DFT results

trigonal Cd2Mg2SSe3 in P3m1, no. 156 by GGA-PBEsol → computed smallest direct gap 1.219 eV
orthorhombic BaSrMgTe3 in Cmcm, no. 63, using the BaCaMgTe3 cell parameters by r²SCAN → computed smallest direct gap 1.974 eV
Ge3Si in P3m1, -2% biaxial strain in the (0001) plane by GW (G₀W₀@HSE06) → computed smallest direct gap 1.307 eV
tetragonal LiCaAs in P4/nmm, no. 129 by DD-r²SCANH → computed smallest direct gap 2.265 eV
2H-CuAlO2, (11-20)-plane biaxial strain: +2% by DD-RSH-CAM → computed smallest direct gap 5.076 eV
tetragonal Zn2SnGeN4 in I-4, no. 82, -1% axial strain in the [001] direction by mBJ → computed smallest direct gap 1.919 eV
Sn2OF2 in C2/m by rVV10 → computed smallest direct gap 2.471 eV
trigonal ordered GaSe0.5S0.5 in P3m1, no. 156 by HSE06+D3 → computed smallest direct gap 2.317 eV
rhombohedral Ti2Ru3Bi2 in R3m, no. 160 by mTASK → computed smallest direct gap 0.327 eV
tetragonal ordered Ge0.125Si0.875 in I-42m, no. 121, (001)-plane biaxial strain: +3% by HSE03 → computed smallest direct gap 0.669 eV
trigonal GaB2P2Sb in P3m1, no. 156 by HSEsol → computed smallest direct gap 1.172 eV
trigonal Cd5HgSe4Te2 in P3m1, no. 156, +4.5% axial strain in the [11-20] direction by M06-2X → computed smallest direct gap 2.858 eV
orthorhombic CsRb3Sr2Ca2As4 in Fmm2, no. 42, under an applied pressure of 1 GPa by r²SCAN0 → computed smallest direct gap 2.970 eV
ilmenite CdSnO3 by GW (G₀W₀@PBE) → computed smallest direct gap 2.416 eV [experiment: band gap = 3.07 eV (ilmenite)]
monoclinic RbTlSb2S4 in C2, no. 5 by r²SCANh+SOC → computed smallest direct gap 1.990 eV
monoclinic ordered In0.75Al0.25N in Cm, no. 8 by SCAN0 → computed smallest direct gap 2.036 eV